compound; theory; remark; real part of the refractive index at 633 nm
Si0.24C0.27N0.11H0.38 glass (ρ = 2.478 g/cm³); r2SCAN with HSE06's shift; "a learned potential made the glass; this method failed a lab check: refractive index"; 2.244